Calculated properties

At the r²SCAN level, an H on metal at interstitial H (charge -1) in a-InGaO (In:Ga = 1:2) (remark: such values missed their lab check, which had only other elements; a learned potential made the glass; some sites include a lasting rearrangement of the glass; most sites probably have a lower form) shows a ²H quadrupole coupling e²qQ/h (C_Q), average magnitude over 32 sites of 0.066 MHz, a min abs(C_Q) for ²H over 32 sites of 0.035 MHz, an unsigned quadrupolar coupling C_Q of the ²H nucleus, greatest value among 32 sites of 0.095 MHz, a 1σ variation over 32 sites in the unsigned ²H NMR quadrupolar coupling C_Q of 0.018 MHz, a ²H NQCC magnitude abs(C_Q), averaged over the 7 sites where it is bonded to 1 Ga of 0.082 MHz and a ²H NQCC magnitude abs(C_Q), averaged over the 5 sites where it is bonded to 2 Ga of 0.081 MHz. According to LAK on r²SCAN geometries, a hydroxyl's H at interstitial H (charge +1) in amorphous In-Zn oxide (In:Zn = 1:3) (remark: such values missed their lab check, which had only other elements; a learned potential made the glass; some sites include a lasting rearrangement of the glass) has a mean abs(C_Q) for ²H over the 8 sites whose O is coordinated to 1 In + 2 Zn of 0.236 MHz and a site-averaged ²H quadrupolar coupling magnitude abs(C_Q) over 12 sites with the host O bonded to 3 Zn of 0.216 MHz. According to LAK on r²SCAN geometries, an H on metal at interstitial H (charge -1) in a-InGaZnO (In:Ga:Zn = 2:1:3) (remark: such values missed their lab check, which had only other elements; a learned potential made the glass; some sites aren't minima in HSE06; some sites include a lasting rearrangement of the glass; most sites probably have a lower form) has a ²H quadrupole coupling e²qQ/h (C_Q), average magnitude over 28 sites of 0.064 MHz, a min abs(C_Q) for ²H over 28 sites of 0.027 MHz, an unsigned quadrupolar coupling C_Q of the ²H nucleus, greatest value among 28 sites of 0.097 MHz, a 1σ variation over 28 sites in the unsigned ²H NMR quadrupolar coupling C_Q of 0.018 MHz, a ²H quadrupole coupling constant magnitude C_Q averaged over the 3 sites where the ²H bonds to 1 Ga and 1 Zn of 0.072 MHz and a ²H NQCC magnitude abs(C_Q), averaged over the 4 sites where it is bonded to 1 In of 0.052 MHz. According to HSE06 on r²SCAN geometries, a hydroxyl's H at interstitial H (charge +1) in amorphous In-Ga-Zn oxide (In:Ga:Zn = 2:1:2) (remark: such values missed their lab check, which had only other elements; a learned potential made the glass; some sites aren't minima in HSE06; some sites include a lasting rearrangement of the glass) has a mean abs(C_Q) for ²H over the 6 sites whose O is coordinated to 2 In + 1 Zn of 0.213 MHz, a mean abs(C_Q) for ²H over the 4 sites whose O is coordinated to 1 In + 1 Zn of 0.231 MHz and a mean abs(C_Q) for ²H over the 4 sites whose O is coordinated to 1 In + 2 Zn of 0.267 MHz. At the HSE06 on r²SCAN geometries level, an H on metal at an O vacancy holding one H (charge +1) in a-GaZnO (Ga:Zn = 5:1) (remark: such values missed their lab check, which had only other elements; a learned potential made the glass; some sites include a lasting rearrangement of the glass) shows a ²H quadrupole coupling e²qQ/h (C_Q), average magnitude over 24 sites of 0.082 MHz, a min abs(C_Q) for ²H over 24 sites of 0.061 MHz, an unsigned quadrupolar coupling C_Q of the ²H nucleus, greatest value among 24 sites of 0.109 MHz, a 1σ variation over 24 sites in the unsigned ²H NMR quadrupolar coupling C_Q of 0.013 MHz, a ²H NQCC magnitude abs(C_Q), averaged over the 7 sites where it is bonded to 1 Ga of 0.079 MHz and a ²H NQCC magnitude abs(C_Q), averaged over the 14 sites where it is bonded to 2 Ga of 0.084 MHz. At the HSE06 on r²SCAN geometries level, an H on metal at an O vacancy holding two H (charge 0) in a-GaZnO (Ga:Zn = 1:5) (remark: such values missed their lab check, which had only other elements; a learned potential made the glass; most sites include a lasting rearrangement of the glass) shows a ²H quadrupole coupling e²qQ/h (C_Q), average magnitude over 16 sites of 0.063 MHz, a min abs(C_Q) for ²H over 16 sites of 0.042 MHz, an unsigned quadrupolar coupling C_Q of the ²H nucleus, greatest value among 16 sites of 0.093 MHz, a 1σ variation over 16 sites in the unsigned ²H NMR quadrupolar coupling C_Q of 0.016 MHz, a ²H quadrupole coupling constant magnitude C_Q averaged over the 6 sites where the ²H bonds to 1 Ga and 1 Zn of 0.069 MHz and a ²H NQCC magnitude abs(C_Q), averaged over the 6 sites where it is bonded to 2 Zn of 0.065 MHz. At the LAK on r²SCAN geometries level, an H on metal at an O vacancy holding two H (charge 0) in a-InZnO (In:Zn = 1:1) (remark: such values missed their lab check, which had only other elements; a learned potential made the glass; some sites aren't minima in HSE06; some sites include a lasting rearrangement of the glass) shows a ²H quadrupole coupling e²qQ/h (C_Q), average magnitude over 14 sites of 0.059 MHz, a min abs(C_Q) for ²H over 14 sites of 0.038 MHz, an unsigned quadrupolar coupling C_Q of the ²H nucleus, greatest value among 14 sites of 0.094 MHz, a 1σ variation over 14 sites in the unsigned ²H NMR quadrupolar coupling C_Q of 0.015 MHz, a ²H NQCC magnitude abs(C_Q), averaged over the 5 sites where it is bonded to 2 In of 0.065 MHz and a ²H NQCC magnitude abs(C_Q), averaged over the 3 sites where it is bonded to 3 In of 0.051 MHz. According to HSE06 on r²SCAN geometries, a hydroxyl's H at interstitial H (charge -1; with two electrons trapped on metals) in a-InGaO (In:Ga = 1:5) (remark: such values missed their lab check, which had only other elements; a learned potential made the glass; some sites may ionize in a larger cell; some sites aren't minima in HSE06; most sites include a lasting rearrangement of the glass; most sites are probably less stable than at charge +1) has a mean abs(C_Q) for ²H over the 12 sites whose O is coordinated to 1 In + 1 Ga of 0.246 MHz and a mean abs(C_Q) for ²H over the 3 sites whose O is coordinated to 1 In + 2 Ga of 0.284 MHz. According to r²SCAN, a hydroxyl's H at interstitial H (charge -1; with two electrons trapped on metals) in amorphous In-Zn oxide (In:Zn = 5:1) (remark: such values missed their lab check, which had only other elements; a learned potential made the glass; most sites may ionize in a larger cell; some sites aren't minima in HSE06; most sites include a lasting rearrangement of the glass; most sites are probably less stable than at charge +1) has a mean abs(C_Q) for ²H over the 4 sites whose O is coordinated to 1 In + 1 Zn of 0.230 MHz. According to LAK on r²SCAN geometries, an H on metal at interstitial H (charge -1) in amorphous In-Zn oxide (In:Zn = 1:5) (remark: such values missed their lab check, which had only other elements; a learned potential made the glass; some sites aren't minima in HSE06; some sites include a lasting rearrangement of the glass; most sites probably have a lower form) has a ²H quadrupole coupling e²qQ/h (C_Q), average magnitude over 24 sites of 0.059 MHz, a min abs(C_Q) for ²H over 24 sites of 0.046 MHz, an unsigned quadrupolar coupling C_Q of the ²H nucleus, greatest value among 24 sites of 0.079 MHz, a 1σ variation over 24 sites in the unsigned ²H NMR quadrupolar coupling C_Q of 0.010 MHz, a ²H quadrupole coupling constant magnitude C_Q averaged over the 4 sites where the ²H bonds to 1 In and 1 Zn of 0.060 MHz and a ²H NQCC magnitude abs(C_Q), averaged over the 12 sites where it is bonded to 2 Zn of 0.060 MHz. According to HSE06 on r²SCAN geometries, a hydroxyl's H at interstitial H (charge -1; with two electrons trapped on metals) in a-InGaZnO (In:Ga:Zn = 3:1:2) (remark: such values missed their lab check, which had only other elements; a learned potential made the glass; most sites may ionize in a larger cell; some sites aren't minima in HSE06; some sites include a lasting rearrangement of the glass; most sites are probably less stable than at charge +1) has a size of the quadrupole coupling C_Q of ²H (mean over the 3 sites where its O is bonded to 1 In, 1 Ga and 1 Zn) of 0.237 MHz and a mean abs(C_Q) for ²H over the 3 sites whose O is coordinated to 1 In + 2 Zn of 0.253 MHz. According to LAK on r²SCAN geometries, a hydroxyl's H at an O vacancy holding two H (charge +2) in a-InGaZnO (In:Ga:Zn = 4:1:1) (remark: such values missed their lab check, which had only other elements; a learned potential made the glass; some sites aren't minima in HSE06; some sites include a lasting rearrangement of the glass) has a ²H quadrupole coupling e²qQ/h (C_Q), average magnitude over 7 sites of 0.233 MHz, a min abs(C_Q) for ²H over 7 sites of 0.161 MHz, an unsigned quadrupolar coupling C_Q of the ²H nucleus, greatest value among 7 sites of 0.301 MHz and a 1σ variation over 7 sites in the unsigned ²H NMR quadrupolar coupling C_Q of 0.052 MHz.